DFT results

Q: What does r2SCAN give for iron incorporated on the silicon sublattice (Fe_Si) in low quartz (silica) (in its lowest form at each charge) (remark: the supercell may bias an open shell's anisotropy; not checked against measurements)?
A: The dE_f/dε for biaxial strain in the (001) plane, tension positive, q = 0 is -20 meV/%, the dE_f/dε for uniaxial stress ∥ [100] (ε > 0 in tension, q = 0, min. over orientations) is -14 meV/% and the maximum ∂E_form/∂ε over orientations, uniaxial tension along [100] with lateral relaxation, charge state 0 is 4 meV/%.

Q: What does HSE06 give for rhenium incorporated on the hafnium sublattice (Re_Hf) in m-hafnium oxide (in its lowest form at each charge) (remark: the supercell may bias an open shell's anisotropy; not checked against measurements)?
A: The ∂E^f/∂ε_biax, (001) plane, tensile ε > 0, q = -1, E_F = VBM is 0 meV/% and the dE_f/dε (uniaxial stress ∥ [100], tensile ε > 0, q = -1, E_F = E_VBM) is -58 meV/%.

Q: What does DD-r2SCAN give for Fe on Zr's site in monoclinic ZrO2 in P21/c (in its lowest form at each charge) (remark: the supercell may bias an open shell's anisotropy; not checked against measurements)?
A: The ∂E^f/∂ε_biax, (001) plane, tensile ε > 0, q = -1, E_F = VBM is 55 meV/% and the dE_f/dε (uniaxial stress ∥ [100], tensile ε > 0, q = -1, E_F = E_VBM) is -27 meV/%.

Task: estimate the DD-r2SCAN result for gallium incorporated on the aluminum sublattice (Ga_Al) in α-alumina (in its lowest form at each charge) (remark: the supercell may bias an open shell's anisotropy; not checked against measurements).
Answer: ∂E^f/∂ε_biax, (001) plane, tensile ε > 0, q = +1, E_F = VBM -59 meV/%, minimum ∂E_form/∂ε over orientations, uniaxial tension along [100] with lateral relaxation, charge state +1, Fermi level at E_v -46 meV/% and maximum strain derivative of the defect formation energy over orientations, uniaxial tension along [100], charge state +1, Fermi level at the VBM -8 meV/%

Q: What does r2SCAN give for osmium incorporated on the silicon sublattice (Os_Si) in β-silicon nitride (in its lowest form at each charge) (remark: the supercell may bias an open shell's anisotropy; not checked against measurements)?
A: The ∂E^f/∂ε_biax, (001) plane, tensile ε > 0, q = +1, E_F = VBM is -134 meV/%, the minimum ∂E_form/∂ε over orientations, uniaxial tension along [100] with lateral relaxation, charge state +1, Fermi level at E_v is -84 meV/% and the maximum strain derivative of the defect formation energy over orientations, uniaxial tension along [100], charge state +1, Fermi level at the VBM is 18 meV/%.

Task: estimate the HSE06 result for copper incorporated on the gallium sublattice (Cu_Ga) in monoclinic gallium oxide (in its lowest form at each charge) (remark: the supercell may bias an open shell's anisotropy; not checked against measurements).
Answer: ∂E^f/∂ε_biax, (001) plane, tensile ε > 0, q = +1, E_F = VBM -65 meV/% and dE_f/dε (uniaxial stress ∥ [100], tensile ε > 0, q = +1, E_F = E_VBM) -36 meV/%

Task: estimate the HSEsol result for a zinc–oxygen divacancy (V_Zn–V_O) in IGZO (InGaZnO4) in P2/m, #10 (with its cations ordered, in its lowest form at each charge) (remark: the supercell may bias an open shell's anisotropy; not checked against measurements).
Answer: ∂E^f/∂ε_biax, (001) plane, tensile ε > 0, q = +1, E_F = VBM -101 meV/% and dE_f/dε (uniaxial stress ∥ [100], tensile ε > 0, q = +1, E_F = E_VBM) -71 meV/%

Task: estimate the DD-r2SCAN result for Sc on La's site in hexagonal La2O3 in P-3m1 (in its lowest form at each charge) (remark: the supercell may bias an open shell's anisotropy; unreliable, as a carrier is only weakly bound; not checked against measurements).
Answer: ∂E^f/∂ε_biax, (001) plane, tensile ε > 0, q = -1, E_F = VBM 57 meV/%, minimum ∂E_form/∂ε over orientations, uniaxial tension along [100] with lateral relaxation, charge state -1, Fermi level at E_v -4 meV/% and maximum strain derivative of the defect formation energy over orientations, uniaxial tension along [100], charge state -1, Fermi level at the VBM 18 meV/%

Q: What does DD-r2SCAN give for Ir on In's site in bixbyite In2O3 in Ia-3 (in its lowest form at each charge) (remark: the supercell may bias an open shell's anisotropy; not checked against measurements)?
A: The lowest (most negative or least positive) strain derivative of the formation energy among defect orientations, (001) biaxial tension, charge state +1, Fermi level at the valence band maximum is 49 meV/%, the maximum dE_f/dε over defect orientations for biaxial tensile strain in the (001) plane, q = +1, E_F at the VBM is 80 meV/%, the minimum ∂E_form/∂ε over orientations, uniaxial tension along [110] with lateral relaxation, charge state +1, Fermi level at E_v is 16 meV/% and the maximum strain derivative of the defect formation energy over orientations, uniaxial tension along [110], charge state +1, Fermi level at the VBM is 32 meV/%.

Task: estimate the HSE06 result for niobium incorporated on the magnesium sublattice (Nb_Mg) in magnesium oxide (MgO) in Fm-3m, #225 (in its lowest form at each charge) (remark: the supercell may bias an open shell's anisotropy; not checked against measurements).
Answer: lowest (most negative or least positive) strain derivative of the formation energy among defect orientations, (001) biaxial tension, charge state +2, Fermi level at the valence band maximum -134 meV/%, maximum dE_f/dε over defect orientations for biaxial tensile strain in the (001) plane, q = +2, E_F at the VBM -103 meV/%, minimum ∂E_form/∂ε over orientations, uniaxial tension along [110] with lateral relaxation, charge state +2, Fermi level at E_v -64 meV/% and maximum strain derivative of the defect formation energy over orientations, uniaxial tension along [110], charge state +2, Fermi level at the VBM -49 meV/%

Task: estimate the r2SCAN result for an oxygen-site vacancy (V_O) in ordered Hf0.5Zr0.5O2 in Pc, #7 (an ordered alloy, in its lowest form at each charge) (remark: the supercell may bias an open shell's anisotropy; not checked against measurements).
Answer: ∂E^f/∂ε_biax, (001) plane, tensile ε > 0, q = +1, E_F = VBM 37 meV/% and dE_f/dε (uniaxial stress ∥ [100], tensile ε > 0, q = +1, E_F = E_VBM) -5 meV/%